Simulation summary

Calculations on LiCd4Ge5O14(OH) (space group P-1) with HSE06 yield a calculated minimum direct band gap of 3.73 eV and a bandgap calculated with spin–orbit coupling (SOC) of 3.67 eV.
With HSE06, we obtain for NaLi8NSe3 (space group Pm-3m) a calculated minimum direct band gap of 3.18 eV and a bandgap calculated with spin–orbit coupling (SOC) of 3.13 eV.
Calculations on BaMg(SO4)2 (space group R-3) with HSE06 yield a calculated minimum direct band gap of 8.23 eV and a bandgap calculated with spin–orbit coupling (SOC) of 8.15 eV.
With HSE06, we obtain for Ba3Pu2O7 (space group I4/mmm) a calculated minimum direct band gap of 3.64 eV.